Simulation summary

DFT-LDA gives La2Fe2CoPtB4 [C222] an energy relative to the composition-weighted average of LaFeCoB2 and LaFePtB2 in their I-4m2 forms of -5.987 meV atom⁻¹.